DFT results

Q: What does DFT (LDA) give for MgCd₄S₂Se₃ (space group R3m)?
A: The average electron effective mass is 0.08 m_e.

Task: estimate the HISS result for LiCdAlTe₃ (space group Cm).
Answer: average electron effective mass 0.22 m_e